compound & space group & case & functional & remark & result & observed \\
\hline
RbCuO & I4/mmm, tetragonal & - & derived from HSE06, and from the study of self-trapping (r²SCAN+rVV10, with the carrier's self-interaction removed), with any spin-orbit correction & - & calculated separation of the self-trapped hole level from the CBM (any SOC correction included in the gap) 2.20 eV & - \\
Sc5PS4 & Immm, orthorhombic & - & r²SCAN+rVV10 & - & formation energy per atom -2.09 eV/atom & - \\
(100)-oriented La2GeS surface & I41/amd, tetragonal & - & r²SCAN & - & r2SCAN molecular adsorption energy of H2 -0.14 eV & - \\
La2Ni4GeSb3 & P4mm, tetragonal & - & r²SCAN & - & magnetic moment per atom 0.00 Bohr magnetons per atom & - \\
Zr4BN2 & C2/m, monoclinic & - & r²SCAN+rVV10 & - & formation energy per atom -1.38 eV/atom & - \\
(31-2)-oriented ZnNi4O5 surface & C2/m, monoclinic & - & the study of adsorption in HSE06+D4 (starting from r²SCAN's structures) & - & adsorption energy ΔE_H calculated with HSE06+D4 1.01 eV & - \\
Sr2FeN2 & P-1, triclinic & - & r²SCAN & - & mass density 4.65 g/cm^3; energy relative to competing phases 12 meV/atom; cohesive energy 4.31 eV/atom & - \\
rhombohedral Bi2Te3 & R-3m, rhombohedral & - & r²SCANh & - & calculated E_gap 1.27 eV & band gap = 0.13 eV (tetradymite-type, 300 K) \\
(011)-oriented Ni2SbAsO6 surface & P-1, triclinic & - & r²SCAN+U+rVV10 & - & γ_surf 0.91 J/m2 & - \\
alpha-Zr5Si4 & - & silver dissolved at low concentration & r²SCAN & - & Ag solution energy E_sol 1.13 eV; ΔH_sol(Ag) at saturation 1.13 eV; Ag impurity relaxation volume Ω_rel -5.1 Å³ & - \\
ordered Cu2CdSn0.875Si0.125Te4 & I-42m, tetragonal & - & HSE & - & calculated E_gap 0.75 eV & - \\
Cs8Cu16V7WSe32 & P1 & (010) surface & r²SCAN+rVV10 & - & γ_surf 0.54 J/m2 & - \\
CuInTeS & Cc & - & HSE & - & calculated E_gap 1.08 eV & - \\
(113)-oriented ScZr9Al2 surface & P4/mmm, tetragonal & - & r²SCAN & - & γ_surf 1.67 J/m2 & - \\
(101)-oriented Hf4BN2 surface & C2/m, monoclinic & - & r²SCAN & - & γ_surf 1.92 J/m2 & - \\
Pb5Zr5O14 & P1 & (110) surface & r²SCAN+U+rVV10 & perhaps lowered by a distortion & γ_surf 1.07 J/m2 & - \\